Simulation summary

HSE06 predicts that a Ge dangling bond (backed by two Ge and one Si) with B in place of the Ge near the interface of SiO2 on relaxed Si0.25Ge0.75(001) (0.5 Å into the Si0.25Ge0.75 from interface 2) (remark: one site in one model; this method missed its lab check) has an isotropic B-11 hyperfine coupling of the atom with the most spin (charge state +1) of 186.6 MHz.